When 1T-palladium disulfide is calculated with vdW-DF2, the lowest zone-center optical phonon frequency (negative if imaginary) is 221.0 cm⁻¹.